Computed values

| Compound | System | Theory | Zero-point vibrational energy (ZPVE) [eV] |
|---|---|---|---|
| gaseous InCl3(NCMe)⁻ | doublet, in loosely held pieces, anion of: (acetonitrile)trichloroindium | ωB97X-D3(BJ) | 1.339 |